formula	space group	theory	bulk elastic modulus [GPa]
tetragonal Ta-Ti-Co-Al compound TaTiCo4Al2	P4/mmm	SevenNet-l3i5 (machine-learned potential)	178